Ta-Nb-Pt-Al compound TaNb2Pt3Al6 in Cmmm by r2SCAN meta-GGA => mean separation ⟨d⟩ between tantalum and its 12 closest neighbors 2.878 Å
TaVPt6 in Cmmm by r2SCAN meta-GGA => mean separation ⟨d⟩ between tantalum and its 12 closest neighbors 2.785 Å